First-principles data

According to an optimally tuned hybrid (PBE-based, with a spin-orbit correction), Na2HgSiTe4 (space group I-42m) has a theoretical energy difference ΔEg between the smallest direct and fundamental band gaps using the optimally tuned (OT) hybrid of 0.08 eV.
According to an optimally tuned hybrid (PBE-based, with a spin-orbit correction), argutite (GeO₂) has a theoretical energy difference ΔEg between the smallest direct and fundamental band gaps using the optimally tuned (OT) hybrid of 0.00 eV.
At the an optimally tuned hybrid (PBE-based, with a spin-orbit correction) level, SrPbLa8Si6O26 (space group P3) shows a theoretical energy difference ΔEg between the smallest direct and fundamental band gaps using the optimally tuned (OT) hybrid of 0.10 eV.
At the an optimally tuned hybrid (PBE-based, with a spin-orbit correction) level, wurtzite-stannite Cu₂ZnGeS₄ (space group Pmn2₁) shows a theoretical energy difference ΔEg between the smallest direct and fundamental band gaps using the optimally tuned (OT) hybrid of 0.00 eV.
At the an optimally tuned hybrid (PBE-based, with a spin-orbit correction) level, ZnBeO₂ (space group I-42d) shows a theoretical energy difference ΔEg between the smallest direct and fundamental band gaps using the optimally tuned (OT) hybrid of 0.00 eV.
According to an optimally tuned hybrid (PBE-based, with a spin-orbit correction), CuPN2 (space group I-42d) has a theoretical energy difference ΔEg between the smallest direct and fundamental band gaps using the optimally tuned (OT) hybrid of 0.33 eV.
According to an optimally tuned hybrid (PBE-based, with a spin-orbit correction), GaAlSb₂ (space group P-4m2) has a theoretical energy difference ΔEg between the smallest direct and fundamental band gaps using the optimally tuned (OT) hybrid of 0.16 eV.
According to an optimally tuned hybrid (PBE-based, with a spin-orbit correction), BiCd₂AlO₆ (space group P2₁/c) has a theoretical energy difference ΔEg between the smallest direct and fundamental band gaps using the optimally tuned (OT) hybrid of 0.00 eV.
According to an optimally tuned hybrid (PBE-based, with a spin-orbit correction), zinc blende MgSe (space group F-43m) has a theoretical energy difference ΔEg between the smallest direct and fundamental band gaps using the optimally tuned (OT) hybrid of 0.00 eV.
According to an optimally tuned hybrid (PBE-based, with a spin-orbit correction), γ-Sr₂GeSe₄ has a theoretical energy difference ΔEg between the smallest direct and fundamental band gaps using the optimally tuned (OT) hybrid of 0.09 eV.
According to an optimally tuned hybrid (PBE-based, with a spin-orbit correction), Mg₄CdSe₅ (space group P3m1) has a theoretical energy difference ΔEg between the smallest direct and fundamental band gaps using the optimally tuned (OT) hybrid of 0.00 eV.
According to an optimally tuned hybrid (PBE-based, with a spin-orbit correction), scheelite-type SrMoO₄ has a theoretical energy difference ΔEg between the smallest direct and fundamental band gaps using the optimally tuned (OT) hybrid of 0.00 eV.
At the an optimally tuned hybrid (PBE-based, with a spin-orbit correction) level, In2Ti2O7 (space group C2/m) shows a theoretical energy difference ΔEg between the smallest direct and fundamental band gaps using the optimally tuned (OT) hybrid of 0.00 eV.
At the an optimally tuned hybrid (PBE-based, with a spin-orbit correction) level, K₂Sb₄O₁₁ (space group C2/m) shows a theoretical energy difference ΔEg between the smallest direct and fundamental band gaps using the optimally tuned (OT) hybrid of 0.05 eV.
At the an optimally tuned hybrid (PBE-based, with a spin-orbit correction) level, AcNbO₄ (space group I4₁/a) shows a theoretical energy difference ΔEg between the smallest direct and fundamental band gaps using the optimally tuned (OT) hybrid of 0.07 eV.
According to an optimally tuned hybrid (PBE-based), C₆O₂F₄ (space group P2₁/c) has a theoretical energy difference ΔEg between the smallest direct and fundamental band gaps using the optimally tuned (OT) hybrid of 0.05 eV, a tuned SR EXX fraction of 45.4 % and a Wannier function spread (tuning orbital) of 3.25 Å².